First-principles data

otherwise H-saturated Si(110) surface, band of the Ge-H stretch of GeH bonded to Ge and two Si (one mode per cell) at the reacting site after the step SiH4(g) → SiH3* + H* (at two bonded surface atoms (bare Ge and bare Ge)), 1.3 nm² cell / r2SCAN+rVV10 (remark: not checked against measurements; this method's intensities are noisy on Si and Ge, and weak ones by twofold or more; the product may have lower forms) / absolute IR intensity A per cell (E-field perpendicular to the surface) 12 km/mol
(101) face of α-cristobalite SiO2 bearing 2.4 –OSi(CH3)3 and 2.4 –OH groups per square nanometer, band of the bend of OH bonded to Si (mixed with the rock of CH3 bonded to Si; Si-O stretch of OH bonded to Si; 2 modes per cell), 1.6 nm² cell / GGA-PBEsol (remark: not checked against measurements; one of several forms of this termination; less sure, as it couples to atoms that were held) / absolute IR intensity A per cell (E-field perpendicular to the surface) 25 km/mol